Simulation summary

low-density non-crystalline InGaZnO<sub>4</sub> (mass density 5.24 g/cm³), O atom (bonded to 2 In and 1 Ga; 4.00 Å from the defect) at an O vacancy (charge +2; the missing O was bonded to 1 In and 3 Zn; nearest metals In at 2.2 Å, Zn at 2.3 Å, Zn at 2.4 Å, Zn at 2.5 Å and Ga at 3.6 Å)
functional: LAK on r2SCAN geometries
remark: such values missed their lab check; a learned potential made the glass; includes a lasting rearrangement of the glass
electric quadrupole coupling constant C_Q of the O-17 nucleus: 1.95 MHz